First-principles data

At the HSE06 level, SiO2/Si(110) interface with a nearby oxygen vacancy (2.6 Å into the amorphous SiO2 from interface 2, at a site bonded to 2 Si) (remark: one site in one model; the carrier is trapped on other atoms nearby; its rebonding leaves an atom further out short of a bond; this method missed its lab check) shows an isotropic Si-29 hyperfine coupling constant of the atom with the largest spin density, charge state +1 of -275.7 MHz.